Crystal; Symmetry; Case; Theory; Remark; Result
adsorbed SiH3SiH2SiH2 on Si-terminated tetragonal MoSi2(112); -; -; rev-vdW-DF2; this method missed its lab check; formation energy (against SiH4(g) and H2(g)) -1.02 eV
bare Ru(0001) versus amorphous SiO2 with 4.1 OH per nm²; -; "initial uptake of RuO4 after the inhibitor trimethoxy(propyl)silane (100 Pa; a layer with a one-molecule gap in each cell wherever it stays), precursor at 10 Pa"; transition-state theory on r2SCAN+rVV10 (no better than guessing on published processes); "this method missed its lab check on sticking probabilities; first steps on ideal surfaces, not a film's selectivity; one patch of a glass that a learned potential made; the limits are for a further step that takes 1 s or no time; the slab has a lower form; this approach missed its lab check on selectivity; uptake on Ru(0001) may be too high"; "lower limit of log10 of the uptake rate on Ru(0001) over that on SiO2 (150 °C) 11.3; lower limit of log10 of the uptake rate on Ru(0001) over that on SiO2 (250 °C) 10.0; lower limit of log10 of the uptake rate on Ru(0001) over that on SiO2 (350 °C) 9.1; upper limit of log10 of the uptake rate on Ru(0001) over that on SiO2 (150 °C) 23.4; upper limit of log10 of the uptake rate on Ru(0001) over that on SiO2 (250 °C) 22.0; upper limit of log10 of the uptake rate on Ru(0001) over that on SiO2 (350 °C) 21.1"
oxygen vacancy near the a-HfO2/a-Al2O3 interface; -; 5.0 Å into the amorphous Al2O3 from interface 1, total charge +2, reaction: H in the O vacancy + H on a nearby anion → the vacancy + H2; r2SCAN + harmonic transition-state theory; "one path at one site in one model; only H's modes are counted, with one too many at the saddle; no tunnelling; not checked against measurements"; "kinetic isotope effect on the forward rate, hydrogen over deuterium (at 125 °C) 1.3; kinetic isotope effect on the forward rate, hydrogen over deuterium (at 400 °C) 1.1; kinetic isotope effect on the reverse rate, hydrogen over deuterium (at 125 °C) 1.8; kinetic isotope effect on the reverse rate, hydrogen over deuterium (at 400 °C) 1.4"
dipolar dissociation (DD) channel e⁻ + COBr2 → Br⁻ + [COBr]⁺ + e⁻ (gas phase); -; -; CCSD(T)//ωB97X-D3(BJ); not checked against measurements; thermochemical threshold energy at 0 K 7.36 eV
gas-phase reaction Mo(MeCp)(CO)2(NO) + C6H5OH → Mo(OC6H5)(CO)2(NO) + MeCpH; -; "second reactant: a molecular model of a phenolic hydroxyl; surface modeled: an oxidised carbon mask, or a resist; MeCpH: 1-methylcyclopentadiene"; transition-state theory with Eckart tunneling on ωB97M-V//ωB97X-D3(BJ); not checked against measurements; "log10 of the reaction probability per collision (100 °C, high-pressure limit) -23.4; log10 of the reaction probability per collision (200 °C, high-pressure limit) -19.8; log10 of the reaction probability per collision (300 °C, high-pressure limit) -17.5; log10 of the reaction probability per collision (400 °C, high-pressure limit) -15.9"
layered hexagonal (held flat) GaN with Sc on 41.7% of the cation sites; -; clamped to the wurtzite phase's (0001) plane at -1% biaxial strain, one quasi-random Ga28Sc20N48 cell; HSE06 on r2SCAN+rVV10 geometries; this method missed its lab check; calculated band gap (counting any defect levels) 3.13 eV
Si2Cl6* dissociation to SiCl2SiCl3* + Cl* over Si-terminated TiSi(210) (lattice constants b < c < a); -; -; RPBE//rev-vdW-DF2; "DFT didn't follow the whole path; the saddle is mainly another motion than the bond's breaking"; energy of the transition state relative to the gas-phase reactant 0.82 eV
surface reaction CHCHCHCHC_ads → CHCCHCHC_ads + H_ads on single-crystal Ru(10-11); -; -; optB88-vdW//rev-vdW-DF2; not checked against measurements; reaction energy (each species adsorbed separately) -0.07 eV
gas-phase dissociation InMeBr2⁻ → InBr2 + CH3⁻; -; -; ωB97M-V//ωB97X-D3(BJ); not checked against measurements; dissociation energy at 0 K 4.24 eV
gaseous AlH(NiPr2); -; name: (diisopropylamido)hydridoaluminium; ωB97X-D3(BJ); -; "Al-H distance (center to ligand) 1.610 Å; Al-N distance 1.787 Å; H-Al-N angle 115 degrees"
Pd(001)/P4mm-PbTiO3(001)/Pd(001) junction in short circuit; -; 16 cation planes thick, ending in TiO2 below and PbO above, fcc Pd strained to fit the film, abrupt single-domain model, polarized toward the top interface; r2SCAN+rVV10; not checked against measurements; "out-of-plane zero-field polarization of the structure in the film's middle 85.3 μC/cm²; electric displacement field in the film's middle 84.4 μC/cm²; out-of-plane strain in the film's middle (relative to the bulk at the same in-plane lattice) -0.8 %; mean out-of-plane polar cation-anion offset in the bulk 0.41 Å"
tungsten disilicide (WSi2); I4/mmm, #139; N atoms dispersed at random in the lattice interstices, 12.2 defects per 100 lattice sites, static lattice, directionally averaged; r2SCAN + Kubo-Greenwood on PBEsol geometries; "not checked against measurements; the true value may be far higher, owing to localization; the host has few or slow carriers, so it may be off severalfold; a cell changed shape, which a film might not allow"; "residual resistivity 551 μΩ cm; residual resistivity per defect concentration 45 μΩ cm per % of sites"
layered hexagonal GaN doped with 33.3 cat% Sc, held flat; -; no applied stress, one SQS realization with cell contents Ga32Sc16N48; r2SCAN+rVV10; not checked against measurements; energy relative to the wurtzite phase 199.7 meV per formula unit
CH4 on GaN(0001) terminated by a 3:1 mix of NH2 and NH3 on the top Ga atoms; -; associative (non-dissociative) adsorption at 0.95 nm⁻²; RPBE-D3//r2SCAN+rVV10; "not checked against measurements; the slab has an unscreened polarization field"; adsorption energy (negative if bound) -0.15 eV
wurtzite ZnO; P63mc; N on O's site next to a vacancy of O, in its lowest form at each charge; r2SCAN; not checked against measurements; "lowest principal value of the elastic dipole (positive if it expands the crystal) (charge +2, Fermi level at the valence band top) 11.8 eV; middle principal value of the elastic dipole (positive if it expands the crystal) (charge +2, Fermi level at the valence band top) 12.3 eV; highest principal value of the elastic dipole (positive if it expands the crystal) (charge +2, Fermi level at the valence band top) 15.9 eV"
the reaction HI* → H* + I* on Al/Ni-terminated NiAl(110) precovered with 4.3 I per nm²; -; 0.94 nm² cell; optB88-vdW//rev-vdW-DF2; "the same calculation in rev-vdW-DF2 missed its lab check on clean surfaces' barriers; any barrier to entering the layer is left out; the top lies below the separated reactants or products"; energy of the transition state relative to the gas-phase reactant -0.34 eV
a-In–Ga–Zn–O with cation ratio In:Ga:Zn = 1:1:4; -; "O atom (bonded to 1 Ga and 3 Zn; 2.89 Å from the defect) at interstitial H (charge -1; as H on metal; nearest metals Ga at 1.5 Å, In at 2.3 Å, Zn at 2.5 Å, Zn at 2.5 Å and Zn at 3.1 Å)"; r2SCAN; "not checked against measurements; a learned potential made the glass; usually not the lowest form at this charge; includes a lasting rearrangement of the glass; without the cell's charged background, about 0.2 eV higher per unit of positive charge; with the core hole its sign may differ"; "initial-state O 1s binding-energy shift (relative to its element's mean in the defect-free film) 0.22 eV; initial-state O 1s binding-energy shift (relative to the same atom without the defect) 0.21 eV"
a-In–Ga–Zn–O with cation ratio In:Ga:Zn = 2:2:1; -; "Ga atom (bonded to 4 O; 3.73 Å from the defect) at interstitial H (charge -1; as H on metal; nearest metals In at 1.8 Å, Ga at 2.7 Å, In at 2.9 Å, Ga at 3.3 Å and Ga at 3.7 Å)"; r2SCAN; "not checked against measurements; a learned potential made the glass; usually not the lowest form at this charge; includes a lasting rearrangement of the glass; without the cell's charged background, about 0.2 eV higher per unit of positive charge; with the core hole its sign may differ"; "initial-state Ga 1s binding-energy shift (relative to its element's mean in the defect-free film) -0.12 eV; initial-state Ga 1s binding-energy shift (relative to the same atom without the defect) 0.10 eV"
La3Sn5; Cmcm, #63; r²SCAN geometry, b < a < c setting; r2SCAN + spin-orbit coupling + Boltzmann transport with a constant mean free path; the same calculation in r2SCAN missed its lab check; "apparent carrier density from the size of the mean Hall coefficient at 295 K 1.04 ×10²² cm⁻³; Hall mobility at 295 K per nm of mean free path 2.06 cm²/(V s)"
a shorted capacitor of tetragonal (P4mm) BaTiO3 (001) between Ir-ended IrAl(001) electrodes; -; 16 cation planes thick, ending in TiO2 below and BaO above, CsCl-type IrAl strained to fit the film, abrupt single-domain model, polarized toward the top interface; r2SCAN+rVV10; "not checked against measurements; the electrode is strained by up to 6.2%"; "out-of-plane zero-field polarization of the structure in the film's middle 37.7 μC/cm²; electric displacement field in the film's middle 38.3 μC/cm²; out-of-plane strain in the film's middle (relative to the bulk at the same in-plane lattice) 0.4 %"
isolated Mg⁰–Mo⁰ atom pair; -; lowest-energy electronic solution found, head-on encounter, energy as ECM; scalar-relativistic ωB97M-V; not checked against measurements; "distance of closest approach (at 1 eV) 2.228 Å; distance of closest approach (at 3 eV) 1.976 Å; distance of closest approach (at 10 eV) 1.602 Å; distance of closest approach (at 30 eV) 1.290 Å; distance of closest approach (at 100 eV) 0.992 Å; distance of closest approach (at 300 eV) 0.723 Å"
substitutional fluorine impurity (F_O) in amorphous InGaZnO4 prepared by melt quenching at 270 K/ps; -; O site with Ga–O = 1.82 Å and In–O = 2.14, 2.32 Å before defect formation, EF = E_CBM, chemical potentials from ½F2 and ½O2; HSE06 (relaxed in HSE06); "a learned potential made the glass; not checked against measurements; one site in one model"; "formation energy (charge +1) -0.96 eV; formation energy (charge -1) 0.45 eV"
IrSi(011) slab with one Sb atom substituted at the Ir site 3.5 Å below its Si-terminated surface; -; shortest axis b, longest axis c; rev-vdW-DF2; "this method missed its lab check on pure metals; a whole plane shifted sideways, so it may depend on the slab's size; metastable, as a structure with a displaced host atom lies lower"; substitution energy (Sb taken from gaseous SbH3 minus 3/2 H2, Ir returned to solid Ir) 1.21 eV
native oxide of molybdenum, modeled as amorphous MoO3 with 4.1 OH per nm²; -; reaction H2 → H* + H*, 1.46 nm² periodic slab model; r2SCAN+rVV10; "this method missed its lab check on barriers; one patch of a glass that a learned potential made"; "activation barrier (from the adsorbed state) 1.64 eV; transition-state energy (relative to the separated reactants) 1.52 eV"